Simulation summary

[PBEsol] NbV5 (P-3m1): average volume per atom = 13.7 Å³/atom
[PBEsol] Ba2CuAgCd2S5 (Cm), +1.5% biaxial strain in the (001) plane: average volume per atom = 23.0 Å³/atom
[PET-OMAD-S (machine-learned potential)] Be2Cd3STe4 (R3m): average volume per atom = 27.4 Å³/atom
[LDA] Sc2TiMgN (P4/mmm): average volume per atom = 16.2 Å³/atom
[vdW-DF3-opt1] Ag2SnCl6 (R-3): average volume per atom = 23.4 Å³/atom
[OFR2] LaRh2Si2N (I4/mmm), +1.5% biaxial strain in the (100) plane: average volume per atom = 15.9 Å³/atom
[MACE-MPA-0+D3(BJ) (machine-learned potential)] Rb2K2Sr3CaP4 (Fmm2): average volume per atom = 33.4 Å³/atom
[LDA] CdHg2ZnS4 (Cm): average volume per atom = 23.0 Å³/atom
[MACE-MPA-0 (machine-learned potential)] Ti4NbCu3 (P4/mmm): average volume per atom = 15.3 Å³/atom
[MACE-MPA-0+D3(BJ) (machine-learned potential)] ordered ZnS0.8Te0.2 (R3m): average volume per atom = 21.0 Å³/atom
[PBEsol] InAlWO6 (P-31c), +2% biaxial strain in the (0001) plane: average volume per atom = 11.2 Å³/atom
[r2SCAN] Au3Mn2 (I4/mmm) (remark: not the ground state): average volume per atom = 16.7 Å³/atom